DFT results

| Crystal | Space group | Functional | Small-sphere absorption in water over the 400–700 nm range [μm²/μm³] | Small-sphere absorption in water over the 700–1350 nm range [μm²/μm³] |
|---|---|---|---|---|
| IrYLa₂Ca | P4/mmm | r2SCAN | 24 | 6.7 |
| Zn₂CuLa₃ | Cmmm | r2SCAN | 21 | 5.6 |
| Ti6WGa5 | C2/m | r2SCAN | 13 | 4.5 |
| Sn₄Cu₃PdLa₂ | P4̄m2 | r2SCAN | 19 | 6.8 |
| In₂Pt₂Mg | Pmmn | r2SCAN | 30 | 3.4 |
| WTa₄GeB₂ | I4/mcm | r2SCAN | 12 | 4.9 |
| Bi₂La₄SbP | P2/m | r2SCAN+rVV10 | 11 | 5.3 |
| Ca4TiTa3N8 | R-3m | r2SCAN | 11 | 23 |
| RhK₂Br₂Cl₄ | I4/mmm | r2SCAN+rVV10 | 4.7 | 1.3 |
| CuBaTe₂S₄ | I4̄2m | r2SCAN | 20 | 6.8 |
| RuMgY₂ | P4/mmm | r2SCAN | 19 | 6.6 |
| Hf4InSnC2 | P-6m2 | r2SCAN | 15 | 5.4 |
| AlIr₂TiCa | I4̄m2 | r2SCAN | 13 | 6.2 |
| Mg6Ga12Sn | R-3 | r2SCAN | 7.1 | 1.8 |
| BaCaAg2 | P4/mmm | r2SCAN | 25 | 13 |
| PtYb | Pnma | r2SCAN | 16 | 6.0 |